Simulation summary

Q: What does transition-state theory on r²SCAN+rVV10 (no better than guessing on published processes) give for the initial uptake of Mo(C6H6)2 after the inhibitor aniline (100 Pa; a full layer wherever it stays) on adsorbate-free Mo(110) against non-crystalline Si3N4 with 4.3 NH2 and 4.3 NH per square nanometre (p_precursor = 10 Pa) (remark: this method missed its lab check on sticking probabilities; first steps on ideal surfaces, not a film's selectivity; one patch of a glass that a learned potential made; the limits are for a further step that takes 1 s or no time; the slab has a lower form; this approach missed its lab check on selectivity; uptake on Mo(110) is rough; uptake on Si3N4 may be too low)?
A: The lower bound on the orders of magnitude by which uptake is faster on Mo(110) than on Si3N4 at 150 °C is -2.8, the lower bound on the orders of magnitude by which uptake is faster on Mo(110) than on Si3N4 at 250 °C is -2.2, the lower bound on the orders of magnitude by which uptake is faster on Mo(110) than on Si3N4 at 350 °C is -1.8, the upper limit of the log10 uptake-rate ratio Mo(110)/Si3N4 at 150 °C is 0.9, the upper limit of the log10 uptake-rate ratio Mo(110)/Si3N4 at 250 °C is 0.6 and the upper limit of the log10 uptake-rate ratio Mo(110)/Si3N4 at 350 °C is 0.4.